First-principles data

optPBE-vdW run on iron aluminum germanide Fe6AlGe in P-6m2, #187, FM ordering finished: total magnetic moment per atom = 1.6 μB/atom
r2SCAN run on Ru-Cu-Co compound Ru3Cu2Co7 in P3m1, #156, keeping the Ru3Al2Co7 lattice finished: total magnetic moment per atom = 1.0 μB/atom
AM05 run on TiNiCo2 in P4/mmm, on the lattice of TiRhCo2 finished: total magnetic moment per atom = 0.4 μB/atom
LDA run on CoCrRhSe4 in Cm, spins 120° spiral finished: total magnetic moment per atom = 0.0 μB/atom